DFT results

| Formula | Case | Method | Distance from B to the nearest W [Å] |
|---|---|---|---|
| one boron atom substituting for silicon in the uppermost plane of the silicon-terminated (112) face of tetragonal WSi₂ | boron relaxes away from the ideal site | rev-vdW-DF2 | 2.45 |